We ran r2SCAN+rVV10 on an isolated Pt adatom on Ag(111) under 3% biaxial tensile strain and found that its minimum adatom–Ag distance at the TS of the lowest-barrier hop is 2.57 Å, its zTS − z_top(clean) for the lowest-barrier hop is 1.79 Å, its Bader charge in the transition state (TS) of the easiest hop is -0.46 e and its absolute Hirshfeld spin moment of the adatom at the saddle point of the easiest hop is 0.00 Bohr magnetons.